DFT results

r²SCAN-D4//ωB97X-D3(BJ) predicts that the gas-phase dissociative electron attachment e⁻ + Ti(NMe2)(OH) → Ti(OH) + NMe2⁻ (remark: not checked against measurements; a ground state's spin is unsure) has a thermochemical onset at 0 K of 3.13 eV. transition-state theory on optB88-vdW//r²SCAN+rVV10 gives the reaction HfCp(NMe2)3 → C11H22HfN3* + H* (by C-H scission; HfCp(NMe2)3 = (cyclopentadienyl)tris(dimethylamido)hafnium) at a full inhibitor layer of 2,2,6,6-tetramethyl-3,5-heptanedione (enol) (bound by Hthd → C11H19O2* + ½ H2; 1.3 per nm²) on clean Cu(111) surface (1.48 nm² surface unit cell, gas-phase pressure of 10 Pa) (remark: not checked against measurements; a product has no bond to the surface, and might desorb; the inhibitors move aside, over an unknown barrier; with estimated vibrations) a lg(k_rev/s⁻¹), T = 250 °C of 12.3. ωB97X-D3(BJ) predicts that gaseous Hf(vinyl)Cl3⁻ (doublet, anion of: trichloro(vinyl)hafnium) has a center-to-ligand Hf-C separation of 2.234 Å, a center-to-ligand Hf-Cl separation of 2.427 Å, a C-Hf-Cl bond angle (min.) of 94 °, a ∠(C–Hf–Cl)_max of 130 °, a minimum Cl-Hf-Cl angle of 101 ° and a maximum Cl-Hf-Cl angle of 141 °. ωB97X-D3(BJ) gives gaseous AlH3(OMe2)⁻ (doublet, in loosely held pieces, anion of: (dimethyl ether)trihydridoaluminium) (remark: the ion is at best metastable) a d_min(Al–H) of 1.635 Å and an aluminum–oxygen distance of 4.744 Å. HSE06 + Boltzmann transport with a constant mean free path gives AuHf2 in I4/mmm (r²SCAN geometry) (remark: the same calculation in r2SCAN missed its lab check) an apparent carrier density 1/(e·abs(⟨R_H⟩)) at 295 K of 0.989 ×10²² cm⁻³ and a Hall mobility per nm of mean free path at 295 K of 2.81 cm² V⁻¹ s⁻¹. LDA gives halite-structured Al0.75Sc0.25N with a cation-site Be occupancy of 4.17% and an anion-site O occupancy of 4.17% (cell and ions relaxed to zero stress, single Al34Sc12Be2N46O2 SQS cell) (remark: not checked against measurements) an a lattice parameter of 4.133 Å. LAK on r²SCAN geometries gives an O atom (bonded to 3 Ga; 3.73 Å from the defect) at interstitial H (charge -1; as a hydroxyl; nearest metals Ga at 2.6 Å, Ga at 2.6 Å, Ga at 2.8 Å, Ga at 2.8 Å and Ga at 2.9 Å) in Ga2O3 (amorphous) (remark: such values missed their lab check; a learned potential made the glass; metals trap two of the electrons, and in HSE06 such forms are almost never as stable as charge +1) a ¹⁷O NMR quadrupolar coupling parameter C_Q of 3.38 MHz. PBE0-D3(BJ)//ωB97X-D3(BJ) predicts that the dissociative attachment process e + HSCH2CH2SH → H⁻ + HSCHCH2SH in the gas phase (parent molecule: 1,2-ethanedithiol) (remark: not checked against measurements) has a thermochemical onset at 0 K of 3.17 eV.